DFT results

With LDA, we obtain for the (10-10) surface of MgAu2Ga (P63/mmc) (11.4 Å film) a DOS within ~0.2 eV of E_F of 0.344 states/eV per atom.

Calculations on Y3Rh2In (P4/mmm) with r2SCAN+rVV10 (remark: doubtful: it includes the strain energy of another functional's geometry) yield a formation enthalpy of -0.80 eV per atom.

With LDA, we obtain for the (110) surface of BeGeAs2 (I-42d) (3.8 Å film) (remark: doubtful: it includes the strain energy of another functional's geometry) a specific surface energy of 0.94 J/m2.

Calculations on an ultrathin sheet of ordered MoSSe0.5Te0.5 (Pm) (1-layer-thick film) with LDA (remark: doubtful: it includes the strain energy of another functional's geometry) yield a formation enthalpy of -0.75 eV per atom.

With r2SCAN, we obtain for the point defect Cd_In in ordered In0.5Ga0.25Al0.25Te (I-42m) (site fraction 1/8) (remark: doubtful: the cell's symmetry or starting geometry may have kept it from a lower structure) an average of the 10 shortest interatomic distances from the doping site of 3.504 Å.

With LDA, we obtain for MgPdGa (P-62m) (remark: doubtful: it includes the strain energy of another functional's geometry) a formation enthalpy of -0.61 eV per atom.

With HSE06, we obtain for F substituting for O in a sheet of H2P2ZrO6 (1 in 18) (remark: doubtful) an EA of 1.23 eV.

Calculations on the neutral point defect v_Rh in RhPtNi2Ge2 (P4mm) (24-atom simulation cell, with respect to the elemental phases) with PET-OMat-S (machine-learned potential) yield an E_form of 0.91 eV.

With PET-OMAD-S (machine-learned potential), we obtain for ScHfAg4 (P4/mmm) a formation enthalpy of -0.20 eV per atom.

With PBEsol, we obtain for the neutral point defect v_Se (next to 1 Mg and 3 Zn) in ordered Mg0.2Zn0.8Se (I-4) (30-atom simulation cell, with respect to the elemental phases) an E_form of 3.48 eV.

With LDA, we obtain for the neutral point defect Sb_Cd in CdSb2 (I4122) (24-atom supercell, Cd-rich conditions) (remark: doubtful: it includes the strain energy of another functional's geometry) an E_form of 0.90 eV.

With HSE06, we obtain for Y3Ag2Si4 (C2/m) a calculated band gap of 0.00 eV.

Calculations on the point defect S_I in TlBr2I (P63/mmc) (site fraction 1/8) with r2SCAN yield a substitutional energy of 1.92 eV.

With vdW-DF-cx, we obtain for Al substituting for Mg in Mg2NiCu3 (R-3m) (1 in 8) a DOS within ~0.4 eV of E_F of 0.389 states/eV per atom.

Calculations on a neutral Bi vacancy in Zr10Ga3Bi3 (P-62m) (32-atom cell, from the pure elements) with HSE06 (remark: doubtful: it includes the strain energy of another functional's geometry) yield an E_form of 3.78 eV.

With HSE06, we obtain for Zn5SSe2Te2 (Cm) a volume per atom of 24.7 A^3/atom.

With PBEsol, we obtain for the neutral point defect v_O (3-fold site) in NaBiZr2O6 (C2/m) (30-atom simulation cell, with respect to the elemental phases) an E_form of 4.49 eV.

With r2SCAN, we obtain for the point defect Zn_Al in In5AlN5As (P3m1) (site fraction 1/4) an a of 3.562 Å, a c of 17.95 Å, an average of the 4 shortest interatomic distances from the doping site of 2.204 Å and a volume change per atom of 0.325 %.

With HSE06, we obtain for the (110) TaNbMoCr surface (F-43m) (6.6 Å thick layer) a magnetization M of 0.71 Bohr magnetons per atom.

Calculations on the neutral point defect Te_As in Sc3As2Te (I4/mmm) (30-atom simulation cell) with PBEsol yield a DOS within ~0.4 eV of E_F of 0.378 states/eV per atom.

Calculations on the point defect Cd_In in Ba2Zn4InGe3 (P-4m2) (site fraction 1/4) with r2SCAN yield a DOS within ~0.4 eV of E_F of 0.278 states/eV per atom.

Calculations on the (010) LaCO surface (C2/m) (4.0 Å thick layer) with HSE06+D3(BJ) yield a calculated smallest direct gap of 4.956 eV.

Calculations on the neutral point defect Pd_Pt (site 2 of 5) in MnPt14Pd (P4/mmm) (32-atom simulation cell, with respect to the elemental phases) with PET-OMat-S (machine-learned potential) yield an E_form of -0.21 eV.

With PBEsol, we obtain for the point defect Nb_Bi in SrBi2O6 (P-31m) (dopant: Nb, 25%) a photon energy at which the absorption coefficient reaches 10 μm⁻¹ of 2.438 eV, a reflectivity at 589 nm of 20.05 %, a n(589 nm) of 2.618, an extinction coefficient k at 589 nm of 0.093, a n(193 nm) of 2.060 and an extinction coefficient k at 193 nm of 0.868.

With HSE12s, we obtain for Ti12C3ON2 (Cmm2) (remark: doubtful: the cell and its end members may not have kept one structure) a ΔH_mix relative to Ti6C2N (P42/mnm) and Ti6O2N (P42/mnm) of -15.58 meV/atom.

Calculations on Au8In2SnPbSb4 (Cmmm) with PET-OMat-S (machine-learned potential) yield a formation enthalpy of -0.09 eV per atom.

Calculations on BaSr3Pd (Cmc21) with PBEsol yield a volume per atom of 45.2 A^3/atom.

With HSE12, we obtain for the neutral point defect Al_In in ordered In0.5Ga0.125Al0.375Sb (Fmm2) (32-atom simulation cell) a calculated largest spacing between adjacent energy levels near the Fermi level of 1.201 eV and a calculated occupied-unoccupied gap of 1.201 eV.

Calculations on the (100) surface of In2AsSb (C2/m) (13.5 Å film) with PBEsol yield an electron work function of 4.24 eV.

Calculations on the (110) Hf3Zr2N4 surface (C2/m) (9.0 Å thick layer) with r2SCAN yield an average nearest-neighbor distance ⟨d_NN⟩ of 2.136 Å, a film thickness measured between the outermost atomic centers of 8.315 Å and a minimum interatomic distance of 1.991 Å.

With HISS, we obtain for the point defect Pb_In (10-fold site) in Ag4In5 (C2/m) (site fraction 1/15) a DOS within ~0.4 eV of E_F of 0.267 states/eV per atom.

With PBEsol, we obtain for the (110) surface of In6P2As3Sb (P2/m) (3.4 Å film) an average nearest-neighbor distance ⟨d_NN⟩ of 2.615 Å, a film thickness measured between the outermost atomic centers of 4.551 Å and a minimum interatomic distance of 2.490 Å.